A Ga atom (bonded to 4 O; 2.85 Å from the defect) at an O vacancy (charge +2; the missing O was bonded to 3 Ga; nearest metals Ga at 2.6 Å, Ga at 2.7 Å, Ga at 2.8 Å, Ga at 3.0 Å and Ga at 3.4 Å) in amorphous ternary oxide containing gallium and zinc in a mole ratio of 5 to 1 was studied in r²SCAN (remark: not checked against measurements; a learned potential made the glass; without the cell's charged background, about 0.2 eV higher per unit of positive charge; with the core hole its sign may differ), where its initial-state Ga 1s binding-energy shift (relative to its element's mean in the defect-free film) equals -0.35 eV and its initial-state Ga 1s binding-energy shift (relative to the same atom without the defect) equals -0.12 eV.
Within r²SCAN, a Ga atom (bonded to 5 O; 3.44 Å from the defect) at an O vacancy (charge 0; the missing O was bonded to 1 In, 1 Ga and 1 Zn; nearest metals In at 2.3 Å, Zn at 2.3 Å, Ga at 2.6 Å, Ga at 2.6 Å and Zn at 3.2 Å) in amorphous In-Ga-Zn oxide (In:Ga:Zn = 1:4:1) (remark: such values missed their lab check; a learned potential made the glass; it may ionize in a larger cell; includes a lasting rearrangement of the glass) is found to have a quadrupole coupling C_Q of ⁷¹Ga of -17.4 MHz and a field-gradient asymmetry η of 0.80.